(2×2)-O_hcp/Ru(0001) at θ_O = 0.25, Si atom (bonded to 3 H and N) of intact adsorbed SiH3(NMe2), coverage 0.99 per nm² | RPBE ΔSCF on r²SCAN+rVV10 geometries (remark: not checked against measurements; at best metastable, as a reacted form is lower) | core-level Si 2p3/2 binding-energy shift (relative to Si bonded to 3 H and N in gaseous SiH3(NMe2), after adding the adsorbate-free surface's work function): -0.83 eV
pristine p(2×2)-reconstructed Si(100) with buckled dimers, Si atom (bonded to 3 H and N) of intact adsorbed SiH3(NiPr2), coverage 0.85 per nm² | PBEsol ΔSCF on r²SCAN+rVV10 geometries (remark: not checked against measurements; at best metastable, as a reacted form is lower) | core-level Si 2p3/2 binding-energy shift (relative to Si bonded to 3 H and N in gaseous SiH3(NiPr2)): -0.14 eV